Compound & Symmetry & Case & Theory & Remark & Result \\
\hline
MgTa2O6 & P42/mnm & Mn substituting for Mg, 1 in 4 & PBEsol & - & net spin magnetization integrated over the cell 5 μ_B \\
NaLa$_{2}$RuO$_{6}$ & P2$_{1}$/c & Re-for-Ru substitution ($\mathrm{Re_{Ru}}$), 1-in-4 replacement & r2SCAN+rVV10 & not the ground state & net spin magnetization integrated over the cell 7 μ_B; largest local magnetic moment (spin contribution) 1.698 μ_B \\